{"compound": "mercuric telluride", "space_group": "F-43m", "method": "r2SCAN+rVV10", "net magnetic moment μ [μ_B/atom]": 0.0}